Computed values

compound, space group, functional, result
As1 Na1 Te2, #5, r2SCAN with spin–orbit coupling, magnitude of the valence-band spin splitting 140 meV; SOC-induced conduction-band spin splitting 22 meV
Ag1 B1 Hg2 Se4, #82, r2SCAN with spin–orbit coupling, magnitude of the valence-band spin splitting 8 meV; k-linear spin-splitting coefficient of the valence band 1.2 eV Å; SOC-induced conduction-band spin splitting 9 meV; spin-splitting coefficient α for conduction electrons 1.3 eV Å
Mg4ZnO4(OH)2, P-3m1, r2SCAN with spin–orbit coupling, magnitude of the valence-band spin splitting 0.00 meV; k-linear spin-splitting coefficient of the valence band 0.00 eV Å; SOC-induced conduction-band spin splitting 0.00 meV; spin-splitting coefficient α for conduction electrons 0.00 eV Å
Bi1 Rb1 Se2, #166, r2SCAN with spin–orbit coupling, magnitude of the valence-band spin splitting 0.00 meV; k-linear spin-splitting coefficient of the valence band 0.00 eV Å; SOC-induced conduction-band spin splitting 0.00 meV; spin-splitting coefficient α for conduction electrons 0.00 eV Å
La1 O6 Pb2 Sb1, #148, r2SCAN with spin–orbit coupling, magnitude of the valence-band spin splitting 0.00 meV; k-linear spin-splitting coefficient of the valence band 0.00 eV Å; SOC-induced conduction-band spin splitting 0.00 meV; spin-splitting coefficient α for conduction electrons 0.00 eV Å
LiH2Cl, Amm2, r2SCAN with spin–orbit coupling, magnitude of the valence-band spin splitting 2 meV; SOC-induced conduction-band spin splitting 0.00 meV
B2 Ba2 Mg1 S6, #166, r2SCAN with spin–orbit coupling, magnitude of the valence-band spin splitting 0.00 meV; k-linear spin-splitting coefficient of the valence band 0.00 eV Å; SOC-induced conduction-band spin splitting 0.00 meV; spin-splitting coefficient α for conduction electrons 0.00 eV Å
Na8 P2 S1, #12, r2SCAN with spin–orbit coupling, magnitude of the valence-band spin splitting 0.00 meV; k-linear spin-splitting coefficient of the valence band 0.00 eV Å; SOC-induced conduction-band spin splitting 0.00 meV; spin-splitting coefficient α for conduction electrons 0.00 eV Å
La3 N5 W1, #140, r2SCAN with spin–orbit coupling, magnitude of the valence-band spin splitting 0.00 meV; k-linear spin-splitting coefficient of the valence band 0.00 eV Å; SOC-induced conduction-band spin splitting 0.00 meV; spin-splitting coefficient α for conduction electrons 0.00 eV Å
TlBSe3, Cc, r2SCAN with spin–orbit coupling, magnitude of the valence-band spin splitting 0.00 meV; SOC-induced conduction-band spin splitting 33 meV
C14H12Br2O2, C2/c, r2SCAN with spin–orbit coupling, magnitude of the valence-band spin splitting 0.00 meV; k-linear spin-splitting coefficient of the valence band 0.00 eV Å; SOC-induced conduction-band spin splitting 0.00 meV; spin-splitting coefficient α for conduction electrons 0.00 eV Å
ZnH2Cl2, P42/mmc, r2SCAN with spin–orbit coupling, magnitude of the valence-band spin splitting 0.00 meV; k-linear spin-splitting coefficient of the valence band 0.00 eV Å; SOC-induced conduction-band spin splitting 0.00 meV; spin-splitting coefficient α for conduction electrons 0.00 eV Å